{"formula": "AlWB4", "sg": "P6/mmm", "xc": "GGA-PBEsol", "mass density [g cm⁻³]": 8.198, "average nearest-neighbor distance [Å]": 1.943, "lattice parameter along the a axis [Å]": 2.965, "unit cell dimension c [Å]": 6.761, "mean distance between the tungsten site and the 12 closest atoms [Å]": 2.436}
{"formula": "Co3NCl2I", "sg": "Pm", "xc": "PBEsol+SOC", "density of states N(E) averaged over approximately EF ± 0.2 eV [states/eV per atom]": 0.781, "highest spin magnetic moment among all atomic sites [Bohr magnetons]": 1.558, "highest atom-resolved orbital moment mL in absolute value [Bohr magnetons]": 0.101}
{"formula": "Al3Pt", "sg": "Pm-3m", "xc": "TPSS", "density of states N(E) averaged over approximately EF ± 0.2 eV [states/eV per atom]": 0.439, "average Fermi velocity [10⁵ m/s]": 6.838}
{"formula": "Ta3TiC2", "sg": "P-3m1", "xc": "GAM", "mean atomic volume [Å³/atom]": 13.4}
{"formula": "B2PN", "sg": "R3m", "xc": "DFT-LDA", "single-crystal elastic constant C44 [GPa]": 183.9, "Poisson's ratio (Hill)": 0.176, "Vickers hardness predicted by an empirical model [GPa]": 29.14, "polycrystalline longitudinal sound velocity [km/s]": 12.30, "S-wave velocity of the polycrystalline material [km/s]": 7.714, "Debye temperature from elastic constants [K]": 1238}
{"formula": "TiHgCu2S4", "sg": "I-42m", "xc": "N12", "mean atomic volume [Å³/atom]": 19.8}
{"formula": "Na2SnGeTe4", "sg": "Fmm2", "xc": "PET-OMat-S (machine-learned potential)", "remark": "without LO-TO splitting", "highest optical phonon frequency at Γ [cm⁻¹]": 210}
{"formula": "Li7O2I3", "sg": "I4/mmm", "xc": "GGA-PBEsol", "remark": "without LO-TO splitting", "highest optical phonon frequency at Γ [cm⁻¹]": 582}